r²SCAN gives a Ga atom (bonded to 4 O; 3.44 Å from the defect) at an O vacancy with one H 2.0 Å away (charge -1; as H on metal; the missing O was bonded to 1 In and 2 Ga; the metals nearest to the vacant site are Ga at 1.5 Å, In at 1.6 Å, Ga at 2.3 Å, Ga at 3.3 Å and Zn at 3.6 Å) in amorphous oxide with a metal composition of In:Ga:Zn = 1:4:1 (remark: not checked against measurements; a learned potential made the glass; metals trap two of the electrons, and in HSE06 such forms are almost never as stable as charge +1; without the cell's charged background, about 0.2 eV higher per unit of positive charge; with the core hole its sign may differ) an initial-state Ga 1s core-level binding energy shift relative to the Ga average in the defect-free film of 0.14 eV and a Ga 1s binding energy shift in the initial-state approximation, relative to the same atom without the defect of -0.02 eV.

PBEsol predicts that monoclinic (P21/c) Hf0.5Zr0.5O2 with Tm on 12.5% of the cation sites and compensating vacancies on 3.12% of the O sites (stress-free, one quasi-random Hf14Zr14Tm4O62 cell) (remark: not checked against measurements) has an ε∞ (mean) of 4.96.

PBEsol ΔSCF on r2SCAN+rVV10 geometries gives a surface Si atom (bonded to F and 3 O, and to N of the adsorbate; 1.4 Å below the adsorbate-free surface's top heavy atom) beside intact adsorbed 1,2,4-triazole on amorphous SiO2 with 4.1 F per nm² (coverage 0.69 per nm²) (remark: its lab check passed, but had no case like this; one small patch, and a learned potential made the glass; the surface is metastable, as it has a lower form) a binding energy Eb of the silicon 2p3/2 level with respect to the vacuum level of the surface without adsorbates (calibrated to one measured line) of 109.25 eV and a ΔBE(Si 2p3/2) vs. the substrate peak of 0.00 eV.

HSE06 on r2SCAN geometries gives an In atom (bonded to 6 O; 3.71 Å from the defect) at interstitial H (charge +1; as a hydroxyl; nearest metals Zn at 2.4 Å, Zn at 2.4 Å, Zn at 2.5 Å, Ga at 2.6 Å and Zn at 2.6 Å) in amorphous oxide with a metal composition of In:Ga:Zn = 1:3:6 (remark: such values missed their lab check, which had only other elements; a learned potential made the glass) a ¹¹⁵In quadrupole coupling C_Q (eQV_zz/h) of -309 MHz.

RPBE//r2SCAN+rVV10 predicts that the reaction Al* + 3 F* + CO(g) → Al vacancy + AlF3(CO)(g) at a top Al atom (originally bonded to 6 F) on α-AlF3(01-12) at its sixfold-coordinated site (simulation cell with a 1.92 nm² cross-section parallel to the surface) (remark: not checked against measurements) has a net reaction energy per atom removed of 2.81 eV.

r2SCAN ΔSCF on r2SCAN+rVV10 geometries gives a C atom (bonded to N and 2 C; one of 2 alike) of intact adsorbed benzotriazole on Si(100)-p(2×2) (clean, buckled dimers) (at a coverage of 0.85/nm²) (remark: not checked against measurements; less sure, as electrons probably drifted into a level that the hole pulls down) a core-level C 1s binding-energy shift (relative to C bonded to N and 2 C in gaseous benzotriazole, a mean over 2 such atoms) of -0.47 eV and a final-state (screening) part of the C 1s shift (relative to C bonded to N and 2 C in gaseous benzotriazole, a mean over 2 such atoms) of -2.28 eV.

r2SCAN-D4/SMD//B3LYP-D4 predicts that the aqueous cleavage of the Si-N bond of SiF2-NH in the ring SiF2NH(SiH2NH) (a cluster model of silicon nitride) by HF2⁻ (3 further explicit waters, etchant at 1 mol/L, associative path) (remark: this method missed its lab check; rough, as its top isn't a saddle; ωB97M-V's Si-N barriers are far below those from measured etch rates) has a maximum Gibbs energy rise from the reactants or any minimum to a later transition state at 25 °C of 22.9 kJ mol⁻¹ and a decadic logarithm of the Eyring–Polanyi rate per bond in s⁻¹ at 25 °C with etchant at 1 mol dm⁻³ of 8.8.

r²SCAN gives an O atom (bonded to 2 Ga and 1 Zn; 2.95 Å from the defect) at an O vacancy holding one H (charge +1; as H on metal; the missing O was bonded to 1 Ga and 2 Zn; nearest metals Ga at 1.7 Å, Zn at 2.0 Å, Zn at 2.2 Å, Zn at 2.9 Å and Zn at 3.8 Å) in amorphous oxide of Ga and Zn in the atomic ratio 1:1 (remark: such values missed their lab check; a learned potential made the glass) a ¹⁷O NMR quadrupolar coupling parameter C_Q of 4.69 MHz and an asymmetry parameter η of the electric field gradient tensor of 0.59.

HISS gives interstitial O near the interface of SiO2 on 4H-SiC(11-20) (1.0 Å into the amorphous SiO2 from interface 2, bonded to 2 Si at charge +2, bonded to 2 Si at charge -2) (remark: one site in one model; a metastable level in HSE06; its rebonding leaves an atom further out short of a bond; the same calculation in HSE06 missed its lab check) an ε(0/-1) − E_VBM, 4H-SiC of 3.51 eV and an ε(-1/-2) − E_VBM, 4H-SiC of 2.28 eV.

LAK on r2SCAN geometries predicts that zinc-blende SiC (3C, F-43m) with 3.12% Be substitution on the Si sublattice (1.5×10²¹ dopants/cm³) (neutral impurities periodically arranged on sites of 3m symmetry, undoped crystal's r2SCAN cell dimensions, no spin-orbit interaction) (remark: not checked against measurements; another form is close in energy, and other methods may prefer it) has a beryllium character of the conduction band edge of 0.7 % and a conduction-band-edge spin splitting ΔEc (minority − majority) of 0.004 eV.

HSE06 predicts that an O vacancy near the interface of HfO2 on In-terminated InP(001) (2.1 Å into the amorphous HfO2 from interface 1, the upper cation-terminated (001) face of InP against HfO2, at a site bonded to 3 Hf) (remark: one site in one model; this method missed its lab check) has an isotropic 115In hyperfine parameter at the most spin-polarized atom in charge state +1 of 3253.1 MHz.

ωB97M-V//ωB97X-D3(BJ) predicts that an intermediate in the gas-phase formation of Sn(C2H5)Cl and Al(C2H5)2Cl from SnCl2 and Al(C2H5)3 via ligand exchange (in the singlet state, with the new bonds and those yet to be cleaved) (remark: not checked against measurements) has an enthalpy relative to the separated reactants at 298 K of -93.3 kJ mol⁻¹.

rev-vdW-DF2 predicts that the splitting of surface-bound CH3F into surface-bound CH3 and one fluorine adatom on the molybdenum/silicon-terminated (110) face of tetragonal MoSi2 (remark: not checked against measurements) has a ΔE_rxn (species adsorbed separately) of -1.35 eV.

r2SCAN on HSE06 geometries predicts that Mn on Al's site in α-Al2O3 [R-3c] (charge 0, spin 2, about C1 symmetry, nucleus: O with 3 Al at 1.83 to 1.97 Å and 1 Mn at 2.07 Å, 2.07 Å from the atom with the most spin) (remark: in a test radical the isotropic part was over 25% off the all-electron value) has a ¹⁷O isotropic hyperfine coupling constant of -11.3 MHz and an electron–nuclear dipolar coupling constant T for ¹⁷O (A∥ = A_iso + 2T) of -1.80 MHz.

r2SCAN with semicore states gives an In atom (bonded to 6 O at 2.10 to 2.43 Å) in amorphous In-Ga-Zn oxide (In:Ga:Zn = 3:2:1) (defect-free, quenched sample 6) (remark: such values missed their lab check, which had only other elements; a learned potential made the glass; the sign means little, as η is near 1) a ¹¹⁵In quadrupole coupling C_Q (eQV_zz/h) of 262 MHz.

r2SCAN+rVV10 on rescaled r2SCAN geometries gives a bromine interstitial (Br_i) in tantalum [Im-3m] (in equilibrium with HBr and H2 at 1 bar each, compound phases excluded) (remark: not checked against measurements) a log10 of the bromine solubility (atoms per host atom) at 100 °C of -61.2, a log10 of the bromine solubility (atoms per host atom) at 400 °C of -36.2 and a log10 of the bromine solubility (atoms per host atom) at 800 °C of -24.6.

r²SCAN predicts that the recoil ejection of W from the surface of initially bare W(110), then modified (added H: 7.1 per nm²) (kick along the outward normal to the W atom, which has 10 W-W and 3 W-H bonds to the surface and lies 1.07 Å below the highest atom, 0.85 nm² cell at 0 K) (remark: this method missed its lab check on differences between elements' cohesive energies; the free atom's calculated spin isn't the real one's) has a frozen-geometry removal energy E_rem of neutral W of 10.20 eV.

HSE06 gives interstitial W in cristobalite-like GeSe2 [I-42d] (remark: a lower state may be missing; spin-orbit coupling matters here, and is left out; less sure for a partly filled d or f shell; the host's gap may be too narrow; this method missed its lab check) an E(2+/3+) - E_VBM of 0.53 eV, an E_CBM - E(2+/3+) of 1.91 eV, an E(+/2+) - E_VBM of 1.16 eV, an E_CBM - E(+/2+) of 1.28 eV, an E(0/+) - E_VBM of 1.48 eV and an E_CBM - E(0/+) of 0.96 eV.

r2SCAN-D4/SMD//B3LYP-D4 predicts that the hydrolysis of the Si–O bond of Si(CH3)(OH)2-OSiH3 (a low-k organosilicate cluster model) in aqueous solution (1 further explicit water, in pure water, an alternative to the lowest path found, associative path) (remark: this method missed its lab check) has a maximum Gibbs energy rise from the reactants or any minimum to a later transition state at 25 °C of 116.1 kJ mol⁻¹.

HSE06 gives the silicon-aluminum pair (SiC–AlC) in carbon [Fd-3m] (minimum-energy configuration at every charge state) (remark: the pair may not be bound) a formation energy change ΔE_form of the defect in charge state 0 for a -1.5% hydrostatic change in cell volume of 781 meV, a formation energy change ΔE_form of the defect in charge state 0 for a +1.5% hydrostatic change in cell volume of -770 meV, a strain-induced change in formation energy of the defect in charge state 0, most favourable orientation, (001) biaxial strain of -2% of 1809 meV, a strain-induced change in formation energy of the defect in charge state 0, most favourable orientation, (001) biaxial strain of +2% of -1830 meV, an E_form(ε = -1%) − E_form(ε = 0), uniaxial σ ∥ [110], q = 0, lowest-energy orientation of 333 meV and an E_form(ε = +1%) − E_form(ε = 0), uniaxial σ ∥ [110], q = 0, lowest-energy orientation of -559 meV.

HSE06 predicts that a platinum interstitial (Pt_i) in 4H-silicon carbide [P6_3mc] (4H polytype, charge -1, spin 1/2, about C1 symmetry, nucleus: Si with 4 C at 1.84 to 1.89 Å, 2.98 Å from the atom with the most spin) (remark: rough, as it's sensitive to the k-mesh; the isotropic part lacks core polarization) has a smallest-magnitude principal value of the ²⁹Si hyperfine tensor of -19.5 MHz, a ²⁹Si hyperfine parameter A2 (principal values ordered by magnitude) of -19.6 MHz and a largest-magnitude principal value of the ²⁹Si hyperfine tensor of -24.3 MHz.

transition-state theory with Eckart tunneling on r2SCAN-D4//ωB97X-D3(BJ) gives the protonolysis reaction Al(CH3)2Cl + CH3C(O)OH → Al(CH3C(O)O)(CH3)2 + HCl in the gas phase (remark: the same calculation in ωB97M-V missed its lab check on rates; overstated, as the saddle lies below the reactants) a log10 of the high-pressure-limit rate constant (cm³ molecule⁻¹ s⁻¹) at 100 °C of -11.7, a log10 of the high-pressure-limit rate constant (cm³ molecule⁻¹ s⁻¹) at 200 °C of -12.3, a log10 of the high-pressure-limit rate constant (cm³ molecule⁻¹ s⁻¹) at 300 °C of -12.6 and a log10 of the high-pressure-limit rate constant (cm³ molecule⁻¹ s⁻¹) at 400 °C of -12.8.

rev-vdW-DF2 gives the reaction Al(iPr-amd)Cl2* → AlCl2* + iPr-amd* on Al/Cu-terminated θ-CuAl2(101) (iPr-amd: N,N'-diisopropylacetamidinate) (remark: this method puts whole depositions too far uphill) a ΔE_rxn (species adsorbed separately) of 0.22 eV.

LAK on r2SCAN geometries gives an O atom (bonded to 3 Ga; 3.58 Å from the defect) at an O vacancy (charge 0; the missing O was bonded to 3 Ga; nearest metals Ga at 1.5 Å, Ga at 1.7 Å, Ga at 1.9 Å, Ga at 3.6 Å and Ga at 3.6 Å) in amorphous In-Ga oxide (In:Ga = 1:5) (remark: such values missed their lab check; a learned potential made the glass) a ¹⁷O NMR quadrupolar coupling parameter C_Q of 5.83 MHz.